formula	space group	case	theory	remark	r²SCAN co-adsorption energy of adjacent H2 fragments [eV]
Ca4CN4(11-2) surface	P2/m	-	r²SCAN	on (11−2), next to Ca and N	-1.58
ThSr2O4(010) surface	Pbam	-	r²SCAN	on (010), next to O, Sr and Th	-0.43
Cu11NiGe3Sb(001) surface	P21/m	-	r²SCAN	on the NiCuGeSb side of (001), next to Cu and Ni	-0.86
wurtzite-derived WZn3N4(010) surface	-	-	r²SCAN	on (010), next to N and Zn	-0.56
NbGaSi	Fdd2	(010) surface	r²SCAN	on (010), next to Ga and Nb	-0.47
Sr2NdTaO6	P21/c	(100) surface	r²SCAN	on (100), next to Nd and O	-0.52
PtZn38GeTe40(010) surface	Pm	-	r²SCAN	on the Zn2PtGeTe4 side of (010), next to Pt	-0.59
MgLaNTe(11-20) surface	R3m	-	r²SCAN	on (11−20), next to La, Mg and N	-0.69
Sn2Zr(311) surface	Fddd	-	r²SCAN	on (311), nearest to Zr	-0.03
ScZr4N4	I4/m	(310) surface	r²SCAN	on (310), next to Sc and Zr	-1.26
SnRhMgLi(110) surface	F-43m	-	r²SCAN	on (110), next to Rh	-0.77
SnInIr(110) surface	F-43m	-	r²SCAN	on (110), next to Ir	-0.80
YMg4Cu	Cmmm	(110) surface	r²SCAN	on (110), next to Mg and Y	-0.40
ScHf2NbGe8	Imm2	(116) surface	r²SCAN	on the HfNbGe6 side of (116), next to Ge, Nb and Sc	-0.14
CoThGe2(131) surface	Cmcm	-	r²SCAN	on (131), next to Co and Th	-0.55
MgLi4O3(010) surface	Imm2	-	r²SCAN	on (010), next to Li and O	-0.37